Within r²SCAN, As replacing S in Hg₃STe₂ (I4̄m2) (1 in 5) (remark: doubtful) is found to have a net spin moment of the cell of 0.499 μB and a largest spin moment on one atom of 0.083 μB.
SrScAu₂Zn₂ (C2/m) was studied in r²SCAN, where its elastic Debye temperature equals 179.1 K.
A (001)-oriented surface of HfPd₈Al₂ (Immm) (6.1 Å film) was studied in HSE06, where its density of states within about 0.2 eV of the Fermi level equals 0.290 states/eV per atom.
Pb₂GeO₄ (Fddd) was studied in HSE06, where its volume equals 16.6 Å³ per atom.
Within vdW-DF2, Cl substituting for O (site 4 of 4) in SrCaSn2O6 (Pmn21) (1 in 24) (remark: doubtful: it includes the strain energy of another functional's geometry) is found to have a substitution energy of 3.09 eV.
Within GGA-PBEsol, a (112̄0)-oriented surface of FeCo₃Pd₂ (P3m1) (5.2 Å film) is found to have a net moment of 1.50 μB per atom.
A (100)-oriented surface of TiTa₂Si₂ (P4/mbm) (13.2 Å film) was studied in r²SCAN, where its surface energy equals 3.00 J/m².
Within r²SCAN, a neutral Pt monovacancy (site 1 of 3) in Ca₂HfPt₄Ga₃ (P4̄m2) (30-atom cell) is found to have a mean outward shift of the defect site's first shell of neighbours of -0.134 Å and a largest shift of a host atom of 0.139 Å.